DFT results

When a Sb_Nb center in a sheet of niobium oxide dibromide (1 of 8 replaced) is calculated with mTASK (remark: doubtful), the theoretical max. energy gap near EF is 0.886 eV.
When Cu2TlInS4 in I-4 is calculated with r²SCAN-L, the theoretical max. energy gap near EF is 0.289 eV and the theoretical gap between the highest occupied and lowest unoccupied levels is 0.000 eV.
We ran PBE0 on a neutral S vacancy (site 1 of 3) in Cd3Hg3S5Te in Cm (36-atom cell) and found that its theoretical max. energy gap near EF is 2.375 eV and its theoretical gap between the highest occupied and lowest unoccupied levels is 2.375 eV.
When a Li_Zn center (next to 1 S and 3 Se) in MgZnSSe in Cm (1 of 8 replaced) is calculated with GGA-PBEsol, the theoretical max. energy gap near EF is 1.782 eV and the theoretical gap between the highest occupied and lowest unoccupied levels is 0.000 eV.
When a Cl_Se center (site 2 of 5) in Cd3Zn3Se5Te in P3m1 (1 of 15 replaced) is calculated with AM05, the theoretical max. energy gap near EF is 0.490 eV and the theoretical gap between the highest occupied and lowest unoccupied levels is 0.000 eV.
We ran HSE12 on an As_Se center in a sheet of HgTeSe2 (1 of 24 replaced) and found that its theoretical max. energy gap near EF is 1.725 eV, its theoretical gap between the highest occupied and lowest unoccupied levels is 0.703 eV, its M_tot per cell is 1 μ_B and its maximum local spin moment is 0.148 μ_B.
When Sr2PbSnO6 in P21/c is calculated with HSE06 hybrid DFT, the theoretical max. energy gap near EF is 2.315 eV and the theoretical gap between the highest occupied and lowest unoccupied levels is 2.315 eV.
When Pb substituting for Si (site 4 of 4) in Sn3Si4Ge7 in Imm2 (1 in 8) is calculated with HSE06 hybrid DFT, the theoretical max. energy gap near EF is 0.514 eV and the theoretical gap between the highest occupied and lowest unoccupied levels is 0.514 eV.
When a neutral Va_As center (site 1 of 2) in Al7P5As2 in R3m (periodic cell with 56 atoms) is calculated with LAK (remark: doubtful), the theoretical max. energy gap near EF is 0.471 eV.
When a Pb_Sb center in a sheet of SbSeO (1 of 10 replaced) is calculated with mBEEF, the theoretical max. energy gap near EF is 1.508 eV and the theoretical gap between the highest occupied and lowest unoccupied levels is 0.000 eV.
We ran r2SCAN meta-GGA on BaWN3 in C2/m and found that its theoretical max. energy gap near EF is 1.414 eV and its theoretical gap between the highest occupied and lowest unoccupied levels is 1.414 eV.
We ran evGW0@r²SCAN on MgZrTiO5 in Cmc21 and found that its theoretical max. energy gap near EF is 6.062 eV and its theoretical gap between the highest occupied and lowest unoccupied levels is 6.062 eV.